Crystal & Space group & System & Theory & Remark & A$_{iso}$(¹³⁹La) [MHz] & b(¹³⁹La) (A∥ = a$_{iso}$ + 2b) [MHz] \\
\hline
monoclinic HfO$_{2}$ & - & W dopant on a Hf site complexed with a La dopant on a Hf site, charge +2, spin 1/2, about C1 symmetry, nucleus: La with 7 O at 2.30 to 2.42 Å, part of the defect, 4.38 Å from the atom with the most spin & PBEsol on HSE06 geometries & the isotropic part lacks core polarization & 88.8 & 43.2 \\
monoclinic ZrO$_{2}$ & P2$_{1}$/c, #14 & H in an interstitial position complexed with a La dopant on a Zr site, charge +1, spin 1/2, about C1 symmetry, nucleus: La with 7 O at 2.29 to 2.45 Å and 1 H at 2.86 Å, part of the defect, 2.35 Å from the atom with the most spin & PBEsol on HSE06 geometries & a lower, rearranged state exists; the isotropic part lacks core polarization & 88.2 & 46.7 \\
hexagonal La$_{2}$O$_{3}$ & P$\bar{3}$m1, #164 & O-site vacancy complexed with an Y dopant on a La site, charge +1, spin 1/2, on the O site with 6 La at a mean 2.73 Å, about Cs symmetry, nucleus: La with 6 O at 2.30 to 2.72 Å, with the most spin, mean of 2 alike & DD-PBE0 on HSE06 geometries & the isotropic part lacks core polarization & 128 & 22.4 \\
hafnon (HfSiO$_{4}$) & - & H in an interstitial position complexed with a La dopant on a Hf site, charge -1, spin 1/2, about C1 symmetry, nucleus: La with 8 O at 2.31 to 2.50 Å and 1 H at 2.62 Å, part of the defect, 2.62 Å from the atom with the most spin & HSE & this charge is never the stable one; the isotropic part lacks core polarization & -19.3 & -0.46 \\
α-Al$_{2}$O$_{3}$ & R$\bar{3}$c, #167 & La dopant on an Al site complexed with a Ge dopant on an Al site, charge +2, spin 1/2, about C1 symmetry, nucleus: La with 11 O at 2.13 to 3.04 Å, part of the defect, 4.13 Å from the atom with the most spin & r2SCAN on HSE06 geometries & the isotropic part lacks core polarization & 39.6 & 55.9 \\